Simulation summary

Within rev-vdW-DF2 on r2SCAN+rVV10 geometries, one Re atom on free-standing monolayer 1H-MoS2 with a 21.8° tilt boundary of pentagons and heptagons, with Mo-Mo bonds (remark: the same calculation in r2SCAN+rVV10 missed its lab check; the saddle is unconfirmed; a second code binds it more weakly) is found to have a transition-state energy for penetration relative to the free atom of -5.55 eV.
Within r2SCAN-D4/SMD//B3LYP-D4 with no outer waters and a literature proton hydration energy, the aqueous equilibrium [Zr(OH)2(H2O)6]²⁺ ⇌ [Zr(OH)3(H2O)3]⁺ + 2 H2O + H⁺ (remark: the same calculation in ωB97M-V/SMD missed its lab check; the method's mean absolute error on like measurements is 4.0 log units) is found to have an acidity constant pK_a at 25 °C of -3.5.
Within scalar-relativistic r2SCAN, the isolated neutral Mo–Au diatomic system (most stable electronic state found, E = 0 for the dissociated atoms) (remark: not checked against measurements) is found to have an interatomic potential at 1.4 Å of 42.10 eV, an interatomic potential at 1.5 Å of 27.04 eV, an interatomic potential at 1.6 Å of 16.82 eV, an interatomic potential at 1.8 Å of 5.520 eV, an interatomic potential at 2 Å of 0.578 eV and an interatomic potential at 2.2 Å of -1.467 eV.
Within r2SCAN ΔSCF, a Ga atom (with a share of the trapped electrons; neighbours O at 1.85, 2.04 and 2.09 Å; nearest metal Zn at 2.61 Å; 1.56 Å from the defect) at an O vacancy holding one H (charge -1; as H on metal; the missing O was bonded to 2 Ga and 1 Zn; nearest metals Ga at 1.6 Å, Zn at 1.7 Å, Ga at 2.1 Å, Ga at 3.1 Å and Zn at 3.5 Å) in a-InGaZnO4 (cooling rate 3 K/ps) (remark: not checked against measurements; a learned potential made the glass; it may ionize in a larger cell; metals trap two of the electrons, and in HSE06 such forms are almost never as stable as charge +1; without the cell's charged background, about 0.2 eV higher per unit of positive charge) is found to have a Ga 2p core-level shift (CLS) from the mean Ga binding energy in the pristine film of -0.54 eV.
sulfur at the Σ5 [001](210) symmetrical tilt grain boundary in fcc iridium (1.21 solutes per nm² of boundary) was studied in RPBE (remark: the same calculation in r2SCAN missed its lab check), where its impurity segregation energy at its preferred segregation site, relative to its preferred site in bulk iridium (negative if bound) equals -1.79 eV.
An O atom (bonded to 2 Ga and 1 Zn; 2.86 Å from the defect) at an O vacancy (charge +2; the missing O was bonded to 1 Ga and 3 Zn; nearest metals Ga at 2.1 Å, Zn at 2.2 Å, Zn at 2.4 Å, Zn at 3.1 Å and Zn at 3.1 Å) in amorphous GaZnO_x (Ga/Zn = 1/2) was studied in DFT-r2SCAN (remark: such values missed their lab check; a learned potential made the glass), where its ¹⁷O quadrupole coupling constant (C_Q) equals 5.61 MHz and its asymmetry ηQ of the quadrupole coupling tensor equals 0.79.
Within HSE06 ΔSCF on r2SCAN geometries, the hydrogen interstitial in zircon-type ZrSiO4 (charge -1, atom: O with 1 Si at 1.71 Å and 2 Zr at 2.14 to 2.26 Å, 3.3 Å from the defect) (remark: such values missed their lab check) is found to have an O 1s core-level binding energy shift from the defect-free crystal of -0.94 eV.
The reaction O-H* + O-WCl4* → (O)2WCl3* + HCl (later ligand exchange; following O-H* + WCl5 → O-WCl4* + HCl; the grafted W is bonded to one O and one OH of the surface) on amorphous SiO2 with 4.1 OH groups per square nanometer (1.45 nm² supercell) was studied in RPBE//r2SCAN+rVV10 (remark: not checked against measurements; one patch of a glass that a learned potential made), where its energy of reaction to the separated products equals 0.49 eV, its energy of reaction to the separated products, best of the sites examined equals 0.32 eV, its reaction energy ΔE before by-product desorption, products adsorbed equals 0.48 eV and its product desorption energy equals 0.01 eV.
Within ωB97M-V/SMD//B3LYP-D4 with 12 explicit outer waters, the acid dissociation C4H5O6⁻ ⇌ C4H4O6²⁻ + H⁺ in aqueous solution (ligand, in any protonation state: L-tartrate) (remark: the method's mean absolute error on like measurements is 1.1 log units) is found to have an acidity constant pK_a at 25 °C of 4.5 and a ΔrG° at 25 °C of 25.8 kJ/mol.
Within transition-state theory on HSE06-D3(BJ)//r2SCAN+rVV10, (dimethylamino)trimethylsilane adsorbed on Ge(100)-2×1:H, with a single H on every dimer atom (10 Pa gas pressure, 1.28 nm² cell) (remark: not checked against measurements) is found to have a common logarithm of the fraction of sites occupied by the intact molecule at equilibrium at 250 °C, disregarding reactions of -7.8.
tetragonal (P42/nmc) Hf0.5Zr0.5O2 with Mg on 3.12% of the cation sites and compensating vacancies on 1.56% of the O sites (clamped to the polar phase's (111) plane at +2% biaxial strain, in its own lowest orientation, one quasi-random Zr16Hf15MgO63 cell) was studied in r2SCAN+rVV10 (remark: this method missed its lab check; the tetragonal cell is distorted, and is tetragonal only on average), where its ΔE vs. polar Pca21 film equals 14.1 meV per formula unit.
oxygen diffusion along the coincidence-site-lattice interface between copper (111) and nitrogen-terminated TiN(111) (4:3 heterointerface supercell, azimuthal angle 30°, misfit strain of -2.4% and -2.4% accommodated in TiN) was studied in RPBE (remark: the same calculation in r2SCAN missed its lab check; an idealized interface), where its energy of O in the substitutional position above its ground-state configuration there equals 0.00 eV and its energy penalty for interstitial occupancy by O relative to its most stable state there equals 0.29 eV.
Within HSE06 on r2SCAN geometries, an O atom (bonded to 2 In and 2 Zn; 2.85 Å from the defect) at interstitial H (charge -1; as H on metal; nearest metals Zn at 1.6 Å, Zn at 1.9 Å, In at 2.9 Å, Zn at 3.0 Å and Zn at 3.0 Å) in amorphous InZnO_x (In/Zn = 1/3) (remark: such values missed their lab check; a learned potential made the glass; usually not the lowest form at this charge; the sign means little, as η is near 1) is found to have a ¹⁷O quadrupole coupling constant (C_Q) of -1.96 MHz.
the Rh_2 cluster on a 1T-HfS2 monolayer (lowest-energy motif found, surface reactions not excluded) was studied in r2SCAN+rVV10 (remark: this method missed its lab check; it reacts with the surface, and a lower structure may well be missing), where its energy gain per atom on clustering of isolated adatoms (positive if clustering is favourable) equals 0.63 eV, its E/atom above the bulk metal equals 0.96 eV and its average energy per atom needed to remove all atoms of the cluster from the surface to vacuum as free atoms equals 4.83 eV.
Be on Ga's site at the antiphase boundary on (110) in GaP in F-43m (after sliding sideways from the ideal structure, charge -1, relative to its site in the bulk) was studied in HSE06 on r2SCAN geometries (VASP) (remark: not checked against measurements), where its site energy ΔE with a coordination shell of 3 P and 1 Ga, 0.9 Å from the central plane of the planar defect equals 0.298 eV, its site energy at 2.9 Å from the fault center with 4 P neighbors equals 0.021 eV and its site energy at 4.9 Å from the fault center with 4 P neighbors equals -0.007 eV.
Within r2SCAN-D4//ωB97X-D3(BJ), the product complex of the gas-phase ligand exchange Rh(acac)(cod) + SiH2Cl2 → Rh(cod)Cl + SiH2ClOC(CH3)(CHC(CH3)(O)) (singlet; acac: acetylacetonate, cod: 1,5-cyclooctadiene) (remark: not checked against measurements) is found to have a ΔH_298 with respect to the isolated reactants of -36.5 kJ/mol.